Calculated properties

Crystal & System & Functional & Remark & Intensity-weighted mean harmonic frequency [cm⁻¹] \\
\hline
α-cristobalite SiO2(101) with 4.9 single silanols per nm² & band of the antisymmetric deformation of CH3 bonded to Si (6 modes per cell) at the reacting site after the step Hf-O-H* + SiMe3(NMe2) → Hf-O-SiMe3* + HNMe2 (earlier: HfCl4 binds at O-H and loses Cl as HCl, then H2O replaces the grafted group's Cl with OH, releasing HCl (three times)), 1.6 nm² cell & DFT (PBEsol) & such values missed their lab check in r2SCAN+rVV10; another conformer than in r2SCAN+rVV10; the product may have lower forms & 1384 \\